Simulation summary

crystal; system; method; remark; result
a-InZnO (In:Zn = 1:2); O atom (bonded to 2 In and 2 Zn at 1.98 to 2.36 Å), defect-free quenched configuration #7; LAK on r2SCAN geometries; "such values missed their lab check; a learned potential made the glass"; ¹⁷O quadrupole coupling constant (C_Q) 2.73 MHz
a-InGaO (In:Ga = 1:5); "O atom (bonded to 3 In and 1 Ga; 3.05 Å from the defect) at interstitial H (charge +1; as a hydroxyl; nearest metals Ga at 2.4 Å, Ga at 2.6 Å, Ga at 2.7 Å, In at 2.8 Å and In at 2.9 Å)"; LAK on r2SCAN geometries; "such values missed their lab check; a learned potential made the glass"; ¹⁷O quadrupole coupling constant (C_Q) 2.43 MHz
a-InGaO (In:Ga = 1:2); O atom (bonded to 3 Ga at 1.84 to 2.04 Å), defect-free quenched configuration #8; r2SCAN with semicore states; "such values missed their lab check; a learned potential made the glass"; ¹⁷O quadrupole coupling constant (C_Q) 4.14 MHz
amorphous In-Ga-Zn oxide (In:Ga:Zn = 1:1:2); "O atom (bonded to 2 Ga and 1 Zn; 2.90 Å from the defect) at an O vacancy (charge 0; the missing O was bonded to 2 Ga and 1 Zn; nearest metals Ga at 1.5 Å, Ga at 1.7 Å, Zn at 2.0 Å, Zn at 3.5 Å and Ga at 3.6 Å)"; HSE06 on r2SCAN geometries; "such values missed their lab check; a learned potential made the glass"; ¹⁷O quadrupole coupling constant (C_Q) 5.32 MHz
a-GaZnO (Ga:Zn = 5:1); "O atom (bonded to 2 Ga and 1 Zn; 3.25 Å from the defect) at interstitial H (charge -1; as a hydroxyl; nearest metals Ga at 2.3 Å, Ga at 2.5 Å, Ga at 2.6 Å, Zn at 2.7 Å and Ga at 2.9 Å)"; HSE06 on r2SCAN geometries; "such values missed their lab check; a learned potential made the glass; metals trap two of the electrons; the sign means little, as η is near 1"; ¹⁷O quadrupole coupling constant (C_Q) -4.49 MHz
amorphous indium gallium zinc oxide with an atomic ratio of In:Ga:Zn = 2:3:1; O atom (bonded to 1 In, 2 Ga and 1 Zn at 1.88 to 2.54 Å), defect-free quenched configuration #7; r2SCAN with semicore states; "such values missed their lab check; a learned potential made the glass"; ¹⁷O quadrupole coupling constant (C_Q) -2.07 MHz
a-GaZnO (Ga:Zn = 1:5); "O atom (bonded to 1 Ga and 2 Zn; 2.99 Å from the defect) at interstitial H (charge +1; as a hydroxyl; nearest metals Ga at 2.4 Å, Zn at 2.4 Å, Zn at 2.5 Å, Ga at 2.6 Å and Zn at 2.7 Å)"; r2SCAN meta-GGA; "such values missed their lab check; a learned potential made the glass"; "¹⁷O quadrupole coupling constant (C_Q) 3.49 MHz; quadrupolar asymmetry parameter ηQ 0.63"
amorphous indium gallium zinc oxide with an atomic ratio of In:Ga:Zn = 2:1:1; "O atom (bonded to 2 In and 1 Zn; 3.94 Å from the defect) at an O vacancy (charge +2; the missing O was bonded to 2 In and 1 Ga; nearest metals In at 2.0 Å, In at 2.3 Å, Ga at 2.5 Å, In at 3.1 Å and In at 3.4 Å)"; HSE06 on r2SCAN geometries; "such values missed their lab check; a learned potential made the glass; includes a lasting rearrangement of the glass"; ¹⁷O quadrupole coupling constant (C_Q) 4.43 MHz
a-GaZnO (Ga:Zn = 1:1); "O atom (bonded to 2 Ga and 1 Zn; 2.86 Å from the defect) at interstitial H (charge -1; as H on metal; nearest metals Zn at 1.6 Å, Zn at 1.7 Å, Ga at 3.2 Å, Ga at 3.2 Å and Ga at 3.5 Å)"; r2SCAN meta-GGA; "such values missed their lab check; a learned potential made the glass; usually not the lowest form at this charge; includes a lasting rearrangement of the glass"; "¹⁷O quadrupole coupling constant (C_Q) 5.77 MHz; quadrupolar asymmetry parameter ηQ 0.33"
a-InGaZnO₄ model prepared by cooling at 270 K/ps; "O atom (bonded to 1 In, 1 Ga and 2 Zn; 3.13 Å from the defect) at an O vacancy with one H 4.0 Å away (charge +1; as H on metal; the missing O was bonded to 1 In and 2 Zn; the metals nearest to the vacant site are Zn at 1.8 Å, In at 2.2 Å, Zn at 2.3 Å, In at 2.8 Å and Ga at 3.1 Å)"; r2SCAN meta-GGA; "such values missed their lab check; a learned potential made the glass; includes a lasting rearrangement of the glass"; "¹⁷O quadrupole coupling constant (C_Q) 3.88 MHz; quadrupolar asymmetry parameter ηQ 0.54"
amorphous indium gallium zinc oxide with an atomic ratio of In:Ga:Zn = 2:1:2; "O atom (bonded to 3 In and 1 Zn; 3.87 Å from the defect) at interstitial H (charge -1; as a hydroxyl; nearest metals Zn at 2.6 Å, In at 2.6 Å, In at 2.9 Å, In at 2.9 Å and In at 3.0 Å)"; LAK on r2SCAN geometries; "such values missed their lab check; a learned potential made the glass; it may ionize in a larger cell; metals trap two of the electrons, and in HSE06 such forms are almost never as stable as charge +1"; ¹⁷O quadrupole coupling constant (C_Q) 3.50 MHz
amorphous Ga-Zn oxide (Ga:Zn = 2:1); "O atom (neighbours Ga at 1.83 Å (which has 5 O), Ga at 1.92 Å (4 O), Zn at 1.99 Å (5 O); 2.48 Å from the defect) at interstitial H (charge -1; as H on metal; nearest metals Ga at 1.7 Å, Ga at 1.8 Å, Zn at 2.7 Å, Zn at 3.0 Å and Ga at 3.1 Å)"; LAK on r2SCAN geometries; "such values missed their lab check; a learned potential made the glass; usually not the lowest form at this charge"; "¹⁷O quadrupole coupling constant (C_Q) 4.51 MHz; quadrupolar asymmetry parameter ηQ 0.29"
amorphous indium gallium zinc oxide with an atomic ratio of In:Ga:Zn = 2:1:3; "O atom (bonded to 1 In, 1 Ga and 2 Zn; 3.67 Å from the defect) at interstitial H (charge -1; as a hydroxyl; nearest metals Zn at 2.3 Å, In at 2.5 Å, Zn at 2.6 Å, In at 2.8 Å and In at 2.8 Å)"; LAK on r2SCAN geometries; "such values missed their lab check; a learned potential made the glass; it may ionize in a larger cell; metals trap two of the electrons, and in HSE06 such forms are almost never as stable as charge +1; the sign means little, as η is near 1"; ¹⁷O quadrupole coupling constant (C_Q) 2.90 MHz
a-InGaO (In:Ga = 3:1); "O atom (neighbours Ga at 1.83 Å (which has 5 O), Ga at 1.99 Å (6 O), In at 2.14 Å (5 O), In at 2.36 Å (5 O); 2.85 Å from the defect) at an O vacancy (charge 0; the missing O was bonded to 4 In; nearest metals In at 1.7 Å, In at 2.3 Å, In at 2.6 Å, In at 2.7 Å and Ga at 2.9 Å)"; r2SCAN meta-GGA; "such values missed their lab check; a learned potential made the glass; it may ionize in a larger cell"; "¹⁷O quadrupole coupling constant (C_Q) 2.96 MHz; quadrupolar asymmetry parameter ηQ 0.29"
amorphous In-Ga oxide (In:Ga = 2:1); "O atom (bonded to 2 In and 1 Ga; 3.10 Å from the defect) at an O vacancy holding one H (charge +1; as H on metal; the missing O was bonded to 1 In and 2 Ga; nearest metals Ga at 1.8 Å, Ga at 2.0 Å, In at 2.6 Å, In at 3.3 Å and In at 3.3 Å)"; LAK on r2SCAN geometries; "such values missed their lab check; a learned potential made the glass"; ¹⁷O quadrupole coupling constant (C_Q) 4.76 MHz
amorphous indium gallium zinc oxide with an atomic ratio of In:Ga:Zn = 3:2:1; "O atom (bonded to 2 In and 1 Ga; 3.02 Å from the defect) at an O vacancy (charge +2; the missing O was bonded to 4 In; nearest metals In at 2.3 Å, In at 2.4 Å, In at 2.6 Å, In at 2.7 Å and Ga at 3.3 Å)"; r2SCAN meta-GGA; "such values missed their lab check; a learned potential made the glass; the structure isn't a minimum in HSE06"; "¹⁷O quadrupole coupling constant (C_Q) 5.20 MHz; quadrupolar asymmetry parameter ηQ 0.49"